Calculated properties

* Y3CBi (space group P4/mbm, #127): r2SCAN meta-GGA hyperbolic spectral bandwidth Δ(ħω) 0.00 eV, average imaginary part of the interband relative permittivity (800–2500 nm) 24
* La2MgAg3In4 (space group P-4m2, #115): r2SCAN meta-GGA hyperbolic spectral bandwidth Δ(ħω) 0.00 eV, average imaginary part of the interband relative permittivity (800–2500 nm) 28
* Ti2ZnN (space group R-3m, #166): r2SCAN meta-GGA hyperbolic spectral bandwidth Δ(ħω) 0.00 eV, average imaginary part of the interband relative permittivity (800–2500 nm) 27
* Hf6C2ON3 (space group C2/m, #12): r2SCAN meta-GGA hyperbolic spectral bandwidth Δ(ħω) 0.00 eV, average imaginary part of the interband relative permittivity (800–2500 nm) 45
* NiZn2 (space group P4/mmm): r2SCAN meta-GGA hyperbolic spectral bandwidth Δ(ħω) 0.00 eV, average imaginary part of the interband relative permittivity (800–2500 nm) 6.5
* V2CuZn (space group Pmma, #51): r2SCAN meta-GGA hyperbolic spectral bandwidth Δ(ħω) 0.00 eV, average imaginary part of the interband relative permittivity (800–2500 nm) 45
* Sr3Cu2Au4 (space group C2/m, #12): r2SCAN meta-GGA hyperbolic spectral bandwidth Δ(ħω) 0.00 eV, average imaginary part of the interband relative permittivity (800–2500 nm) 14
* La3Ni2Cu4 (space group C2/m): r2SCAN meta-GGA hyperbolic spectral bandwidth Δ(ħω) 0.00 eV, average imaginary part of the interband relative permittivity (800–2500 nm) 36